DFT results

EAM (force field) run on Co2 Ni4 Pt1 (Imm2) finished: incompressibility = 186 GPa
MACE-MPA-0 (machine-learned potential) run on Ti3Ni3Si2Ge (P-6) finished: incompressibility = 167 GPa
MACE-MPA-0 (machine-learned potential) run on Mg2 Pt1 Sn1 (Cmc2_1) finished: incompressibility = 68 GPa
r2SCAN meta-GGA run on Al4 Ni1 Rh3 (P4/mmm) finished: incompressibility = 204 GPa
SevenNet-0 (machine-learned potential) run on Bi1 N1 Zr2 (P6_3/mmc) (remark: doubtful: it relaxed to a cell whose proportions differ from the given one's by over 8%) finished: incompressibility = 128 GPa
MACE-MPA-0 (machine-learned potential) run on Hf2 Se10 Ti1 Zr2 (R3m) finished: incompressibility = 85 GPa
DFT (PBEsol) run on Bi1 Ga2 Sr2 (Cmmm) finished: incompressibility = 38 GPa
DFT (PBEsol) run on CsCl-type RuSi (Pm-3m) finished: incompressibility = 276 GPa
rVV10 run on Mo1 S6 Se2 W3 (P3m1) finished: incompressibility = 57 GPa
HSE06 hybrid DFT run on InAl4PSb4 (I-4), at 1 GPa finished: incompressibility = 64 GPa
DFT (PBEsol) run on S1 Zr1 (P-62m) finished: incompressibility = 129 GPa
PET-OMat-S (machine-learned potential) run on Ni2 Si3 V1 (R3m) finished: incompressibility = 149 GPa